We ran r²SCAN on TlPt<sub>2</sub>Se<sub>3</sub> [P-3m1, trigonal] (T = 600 K) and found that its lattice thermal conductivity (k<sub>L</sub>) is 1.3 W/m-K, its κ<sub>lat</sub> without phonon-isotope scattering is 1.3 W/m-K, its polycrystalline lattice thermal conductivity (100 nm grain size) is 1.0 W/m-K, its phononic thermal diffusivity is 0.78 mm²/s, its volumetric heat capacity at constant volume is 1.69 MJ/(m³ K) and its anharmonic phonon line width in % of frequency (heat-capacity-weighted average) is 3.3.
When Co<sub>3</sub>O<sub>4</sub> [Fd-3m, cubic] (T = 600 K) is calculated with r²SCAN+U, the lattice thermal conductivity (k<sub>L</sub>) is 29 W/m-K, the κ<sub>lat</sub> without phonon-isotope scattering is 29 W/m-K, the polycrystalline lattice thermal conductivity (100 nm grain size) is 16 W/m-K, the phononic thermal diffusivity is 7.2 mm²/s, the volumetric heat capacity at constant volume is 3.96 MJ/(m³ K) and the anharmonic phonon line width in % of frequency (heat-capacity-weighted average) is 0.79.
When CoAl4B2O10 [P21/c] (at 300 K) is calculated with r²SCAN+U, the phonon thermal conductivity along the a axis is 11 W/m-K, the lattice thermal conductivity along the b axis is 14 W/m-K and the κ<sub>L</sub> along c is 10 W/m-K.
When EuIr<sub>4</sub>In<sub>2</sub>Ge<sub>4</sub> [I-42m, tetragonal] (T = 300 K) is calculated with r²SCAN, the phonon thermal conductivity along the a axis is 3.5 W/m-K, the lattice thermal conductivity along the b axis is 3.5 W/m-K and the κ<sub>L</sub> along c is 3.6 W/m-K.
When Hg<sub>2</sub>GeSiAs<sub>4</sub> [I-4, tetragonal] (T = 300 K) is calculated with r²SCAN+rVV10, the phonon thermal conductivity along the a axis is 1.1 W/m-K, the lattice thermal conductivity along the b axis is 1.1 W/m-K and the κ<sub>L</sub> along c is 0.95 W/m-K.
When rhombohedral YOF (T = 300 K) is calculated with r²SCAN, the phonon thermal conductivity along the a axis is 8.5 W/m-K, the lattice thermal conductivity along the b axis is 8.5 W/m-K and the κ<sub>L</sub> along c is 5.9 W/m-K.
We ran r²SCAN+rVV10 on RbGdS<sub>2</sub> [R-3m, rhombohedral] (T = 300 K) and found that its lattice thermal conductivity (k<sub>L</sub>) is 4.4 W/m-K, its κ<sub>lat</sub> without phonon-isotope scattering is 4.4 W/m-K, its polycrystalline lattice thermal conductivity (100 nm grain size) is 3.1 W/m-K, its phononic thermal diffusivity is 3.1 mm²/s, its volumetric heat capacity at constant volume is 1.42 MJ/(m³ K) and its anharmonic phonon line width in % of frequency (heat-capacity-weighted average) is 1.7.
When Y<sub>2</sub>O<sub>2</sub>(O<sub>2</sub>) [C2/m, monoclinic] (T = 600 K) is calculated with r²SCAN, the lattice thermal conductivity (k<sub>L</sub>) is 8.0 W/m-K, the κ<sub>lat</sub> without phonon-isotope scattering is 8.0 W/m-K, the polycrystalline lattice thermal conductivity (100 nm grain size) is 6.1 W/m-K, the phononic thermal diffusivity is 2.7 mm²/s, the volumetric heat capacity at constant volume is 3.01 MJ/(m³ K) and the anharmonic phonon line width in % of frequency (heat-capacity-weighted average) is 3.0.